α-cristobalite SiO2(101) with 4.9 single silanols per nm², C atom (in C10H23MoN3; bonded to 3 H and C; one of 6 alike) of the adsorbed product of the step O-Mo(NtBu)2(NMe2)* + O → O-Mo(NtBu)2(NMeCH2)* + OH (earlier: Mo(NtBu)2(NMe2)2 binds at O-H and loses NMe2 as HNMe2), coverage 0.61 per nm²; PBEsol ΔSCF on r2SCAN+rVV10 geometries (remark: its lab check passed, but had no case like this; the product may have lower forms); binding energy Eb of the carbon 1s level with respect to the vacuum level of the surface without adsorbates (calibrated to one measured line): 289.93 eV